{"compound": "Au on Ta's site in amorphous Ta50N32O18", "system": "mean over sites", "method": "r2SCAN meta-GGA", "remark": "a learned potential made the glass", "net Bader charge of Au [e]": -0.69, "atoms-in-molecules (AIM) volume of Au [Å^3]": 19.1, "magnetic moment of Au [μ_B]": 0.0, "nearest-neighbor distance of Au [angstrom]": 2.30}
{"compound": "single Au atom on freestanding graphene with a four-atom vacancy (one C atom and its three neighbours missing)", "system": "adsorbed state, relaxed", "method": "r²SCAN+rVV10", "net Bader charge of Au [e]": 0.50, "μ_Au (Hirshfeld) [μ_B]": 0.04, "net spin moment [μ_B]": 1, "closest Au–C distance [angstrom]": 1.96}
{"compound": "one Au atom on free-standing monolayer h-BN with a 21.8° tilt boundary of pentagons and heptagons, with N-N bonds", "system": "where it lands from above", "method": "r²SCAN+rVV10", "net Bader charge of Au [e]": -0.12, "μ_Au (Hirshfeld) [μ_B]": 0.80, "net spin moment [μ_B]": 1, "closest Au–N distance [angstrom]": 2.37}
{"compound": "Ta2N", "space_group": "P-31m, No. 162", "system": "vacancy-mediated Au diffusion, substitutional on the Ta site, paired with V_Ta", "method": "r2SCAN meta-GGA", "net atomic charge of Au from Bader analysis, lowest-energy state [e]": -0.63, "magnetic moment of Au in the lowest-energy state [μ_B]": 0.0, "ΔV_rel (ground state) [Å^3]": -1.3, "nearest gold-nitrogen separation in the lowest-energy state [angstrom]": 2.40, "nearest gold-tantalum separation in the lowest-energy state [angstrom]": 2.73}
{"compound": "single Au atom on S-deficient freestanding monolayer 1H-MoS2, one S atom removed from the top surface", "system": "adatom site after deposition from below", "method": "r²SCAN+rVV10", "net Bader charge of Au [e]": 0.12, "μ_Au (Hirshfeld) [μ_B]": 0.03, "net spin moment [μ_B]": 1, "closest Au–S distance [angstrom]": 2.24}
{"compound": "Cu", "space_group": "Fm-3m, No. 225", "system": "Au substituting for Cu at the unstable stacking fault for 1/6[11-2] slip on (111)", "method": "r2SCAN meta-GGA", "QTAIM charge of Au in the site adjacent to the fault plane [e]": -0.58, "nearest-neighbour distance of Au at the site closest to the fault plane [angstrom]": 2.55, "gold Bader net charge away from the fault (bulk-like site) [e]": -0.58, "shortest interatomic distance to Au at a site far from the fault [angstrom]": 2.588, "ΔV_rel at a site remote from the fault plane [Å^3]": 7.0}
{"compound": "an extra Au atom in amorphous TaN", "system": "relaxed from the largest voids, mean over sites", "method": "r2SCAN meta-GGA", "remark": "a learned potential made the glass", "atoms-in-molecules (AIM) charge on Au in its relaxed site [e]": -0.97, "Bader volume of Au at rest [Å^3]": 21.6, "magnetic moment of Au at its equilibrium site [μ_B]": 0.0, "equilibrium distance between Au and the closest atom [angstrom]": 2.55}
{"compound": "AuAl2", "space_group": "Fm-3m", "system": "fluorite-type structure", "method": "r2SCAN meta-GGA", "Bader charge of Au (on the site beside 8 Al) [e]": -3.64, "Bader charge of Al (on the site beside 4 Au and 6 Al) [e]": 1.82}
{"compound": "CoSi2", "space_group": "Fm-3m, No. 225", "system": "vacancy-mediated Au diffusion, substitutional on the Si site, paired with V_Si", "method": "r2SCAN meta-GGA", "q_Bader(Au) at the transition state [e]": -0.83, "m_Au at the TS [μ_B]": 0.0, "relaxation volume ΔV_rel at the transition state [Å^3]": -2.0, "shortest Au–Si separation in the transition-state geometry [angstrom]": 2.45, "shortest Au–Co separation in the transition-state geometry [angstrom]": 2.54}
{"compound": "TaC", "space_group": "Fm-3m, No. 225", "system": "Au hopping between interstitial positions", "method": "r2SCAN meta-GGA", "net atomic charge of Au from Bader analysis, lowest-energy state [e]": -0.96, "magnetic moment of Au in the lowest-energy state [μ_B]": 0.0, "ΔV_rel (ground state) [Å^3]": 26.1, "nearest gold-carbon separation in the lowest-energy state [angstrom]": 2.10, "nearest gold-tantalum separation in the lowest-energy state [angstrom]": 2.51}
{"compound": "HfN", "space_group": "Fm-3m, No. 225", "system": "vacancy-mediated Au diffusion, substitutional on the Hf site, paired with V_Hf", "method": "r2SCAN meta-GGA", "net atomic charge of Au from Bader analysis, lowest-energy state [e]": 0.13, "magnetic moment of Au in the lowest-energy state [μ_B]": 0.0, "ΔV_rel (ground state) [Å^3]": 5.7, "nearest gold-nitrogen separation in the lowest-energy state [angstrom]": 1.96}
{"compound": "TiAlN2", "space_group": "I41/amd, No. 141", "system": "Au hopping between interstitial positions, alloy with ordered site occupancies", "method": "r2SCAN meta-GGA", "q_Bader(Au) at the transition state [e]": -0.17, "m_Au at the TS [μ_B]": 0.0, "relaxation volume ΔV_rel at the transition state [Å^3]": 31.3, "shortest Au–N separation in the transition-state geometry [angstrom]": 1.89, "shortest Au–Al separation in the transition-state geometry [angstrom]": 2.13, "shortest Au–Ti separation in the transition-state geometry [angstrom]": 2.25}
{"compound": "TaSi2", "space_group": "P6222, No. 180", "system": "vacancy-mediated Au diffusion, substitutional on the Ta site, paired with V_Ta", "method": "r2SCAN meta-GGA", "net atomic charge of Au from Bader analysis, lowest-energy state [e]": -0.87, "magnetic moment of Au in the lowest-energy state [μ_B]": 0.0, "ΔV_rel (ground state) [Å^3]": -0.8, "nearest gold-silicon separation in the lowest-energy state [angstrom]": 2.53, "nearest gold-tantalum separation in the lowest-energy state [angstrom]": 3.24}
{"compound": "Al3Sc", "space_group": "Pm-3m, No. 221", "system": "vacancy-mediated Au diffusion, substitutional on the Al site, paired with V_Al", "method": "r2SCAN meta-GGA", "net atomic charge of Au from Bader analysis, lowest-energy state [e]": -2.21, "magnetic moment of Au in the lowest-energy state [μ_B]": 0.0, "ΔV_rel (ground state) [Å^3]": -0.1, "nearest gold-aluminum separation in the lowest-energy state [angstrom]": 2.84, "nearest gold-scandium separation in the lowest-energy state [angstrom]": 2.94}
{"compound": "an extra Au atom in amorphous Ta50Si20N30", "system": "relaxed from the largest voids, mean over sites", "method": "r2SCAN meta-GGA", "remark": "a learned potential made the glass", "atoms-in-molecules (AIM) charge on Au in its relaxed site [e]": -1.29, "Bader volume of Au at rest [Å^3]": 21.6, "magnetic moment of Au at its equilibrium site [μ_B]": 0.0, "equilibrium distance between Au and the closest atom [angstrom]": 2.43}
{"compound": "substitutional Au on the Ni site in amorphous Ni50Zr50", "system": "arithmetic mean over sites", "method": "r2SCAN meta-GGA", "remark": "a learned potential made the glass", "net Bader charge of Au [e]": -1.86, "atoms-in-molecules (AIM) volume of Au [Å^3]": 25.8, "magnetic moment of Au [μ_B]": 0.0, "nearest-neighbor distance of Au [angstrom]": 2.65}
{"compound": "interstitial Au in amorphous As2Se3", "system": "charge state -1, averaged over the lowest-energy site in each cell", "method": "r2SCAN meta-GGA", "remark": "a learned potential made the glass; the guest binds to a flaw of the glass in some cells", "net Bader charge of Au [e]": -0.01, "net spin moment [μ_B]": 0}
{"compound": "an extra Au atom in amorphous Ta2N", "system": "relaxed from the largest voids, mean over sites", "method": "r2SCAN meta-GGA", "remark": "a learned potential made the glass", "Bader partial charge of gold at the transition state of the lowest-activation-energy hop [e]": -1.24, "QTAIM atomic volume of Au at the saddle point of the hop with the smallest migration barrier [Å^3]": 22.3, "magnetic moment of Au at the saddle point of the jump with the lowest migration barrier [μ_B]": 0.0, "d_min(Au–X), X = any atom, at the lowest-energy-barrier saddle point [angstrom]": 2.48}
{"compound": "bare Au(111)", "system": "surface Au atom (bonded to 12 Au; 2.4 Å below the surface's top heavy atom; one of 16 alike)", "method": "r²SCAN on r²SCAN+rVV10 geometries", "remark": "the real surface's full reconstruction is left out", "Bader atomic charge q(Au) in the electronic ground state [e]": 0.03, "Bader charge of Au with the core hole (hole charge included) [e]": 0.38}
{"compound": "one Au atom on free-standing monolayer 1T-PtSe2 with one Pt vacancy", "system": "where it lands from above", "method": "r²SCAN+rVV10", "net Bader charge of Au [e]": 0.01, "closest Au–Se distance [angstrom]": 2.55}